We ran r²SCAN on BaAg₂Cl₈ (I422, No. 97) (remark: doubtful) and found that its hole effective mass (harmonic mean over directions) is 2.719 mₑ.

We ran PET-OMat-S (machine-learned potential) on TaWMo₂As₄ (Amm2, No. 38) and found that its Voigt–Reuss–Hill shear modulus is 108.7 GPa, its E_VRH is 272.3 GPa, its Poisson's ratio (Voigt–Reuss–Hill average) is 0.253, its v_L (polycrystal) is 5.553 km s⁻¹, its aggregate shear-wave velocity V_S is 3.194 km s⁻¹ and its Debye temperature (elastic) is 413.3 K.

When HgZn₄Te₅ (R3m, No. 160) is calculated with AM05, the hole effective mass (harmonic mean over directions) is 0.138 mₑ.

When InAlN₂ (R3m, No. 160) (+1.6% biaxial strain in the (10-10) plane) is calculated with r²SCAN (remark: without LO-TO splitting), the ω_max(Γ) is 707 cm-1.